Calculated properties

Compound & Symmetry & System & Functional & Remark & Result \\
\hline
aminated monoclinic HfO2(001), with 3.8 bridging NH2 and 3.8 bridging OH per nm² & - & surface Hf atom (bonded to 6 O, and to F of the adsorbate; 1.6 Å below the adsorbate-free surface's top heavy atom) beside reacted NF3 (split into F2N (on N) and F (on Hf)), coverage 0.95 per nm² & r2SCAN+rVV10 & the surface is metastable, as it has a lower form; other products may be lower & smallest bond length d(Hf–O) 2.01 Å; largest bonded Hf–O distance 2.26 Å; bond length between surface Hf and adsorbate F 2.17 Å \\
orthorhombic PbZrO₃ & - & point defect Coᵢ, dopant-favourable growth limit, μ_Co − μ_Co(elemental) = 0 eV & r2SCAN with HSE06 band edges & a lower state may be missing; not checked against measurements & formation energy at the VBM for charge state -3 12.92 eV; defect formation energy with EF halfway between the VBM and CBM 1.08 eV \\
MoO₂Br₂* dissociation to MoOBr₂* + O* on Al/Mo(321) with 5.4 Al atoms/nm² & - & in-plane cell area 1.11 nm² & harmonic transition-state theory on rev-vdW-DF2 & this method missed its lab check on clean surfaces' barriers; it may split as it lands; may be too fast, as any rise to the separated fragments isn't counted & log10 of the forward rate coefficient in s⁻¹ at 200 °C 9.1; log10 of the forward rate coefficient in s⁻¹ at 300 °C 9.8; log10 of the forward rate coefficient in s⁻¹ at 400 °C 10.3 \\
O vacancy with 2 N in place of 2 O beside it near the interface of amorphous HfO2 on monolayer WSe2 & - & in the amorphous HfO₂, 2.0 Å away from interface 1 & HSE06+D3(BJ) & one site in one model; shallow levels aren't counted; the defect moves or rebonds away from this site; a nearby site is lower; a lower state of another sort isn't counted; includes a wider rearrangement of the stack & stable charge state with the Fermi level at the VBM of monolayer WSe₂ 1 e; equilibrium charge state (EF at the 1L-WSe₂ CBM) 0.00 e \\
h-BN & P63/mmc & N on B's site next to a vacancy of B, at the measured lattice, charge -2, spin 1/2, about C1 symmetry, nucleus: N with 1 N at 1.29 Å and 1 B at 1.43 Å, 1.29 Å from the atom with the most spin & HSE06 & - & principal component of A(¹⁴N) with the smallest absolute value -8.25 MHz; ¹⁴N principal hyperfine coupling constant (middle by magnitude) -9.06 MHz; largest-magnitude principal value of the ¹⁴N hyperfine tensor 36.6 MHz; part of the ¹⁴N hyperfine constant a_iso due to core-electron spin polarization -13.7 MHz \\
reaction Ni(EtCp)2* → Ni(cyclo[C(CHCH3)CHCHCHCH])(EtCp)* + H* on Ni/Si-terminated NiSi(111) precovered with 2.6 Si per nm² & - & in-plane cell area 1.54 nm² & rev-vdW-DF2 & this method missed its lab check on clean surfaces' barriers; the clean surface was searched harder than the layer & ΔETS relative to the clean surface (gas-phase reference for both) 0.39 eV \\
Si-I & - & Niᵢ–In_Si pair, charge 0, spin 1/2, about Cs symmetry, nucleus: Si with 4 Si at 2.33 to 2.36 Å, 4.47 Å from the atom with the most spin, mean of 2 alike & PBEsol on HSE06 geometries & the isotropic part lacks core polarization & A_iso(²⁹Si) -13.7 MHz; b(²⁹Si) (A∥ = a + 2b) -2.99 MHz \\
a shorted capacitor of polar (Pca21) Hf0.5Zr0.5O2 (001) between Mo(110) electrodes & - & 8 cation planes thick, ordered alloy, bcc Mo strained to fit the film, abrupt single-domain model, polarization counted from cubic fluorite, with Mo in place of all the outermost cations and 1 O added for each outermost cation at its top interface, polarized away from the top interface, planes counted from the interface that the polarization points away from & r2SCAN+rVV10 & not checked against measurements; the film became distorted at an interface & N(EF) in cation plane 1 1.3 per eV per cation; N(EF) in cation plane 2 0.026 per eV per cation; N(EF) in cation plane 3 0.0020 per eV per cation; N(EF) in cation plane 4 0.00013 per eV per cation; N(EF) in cation plane 5 4.1e-05 per eV per cation; N(EF) in cation plane 6 0.00047 per eV per cation \\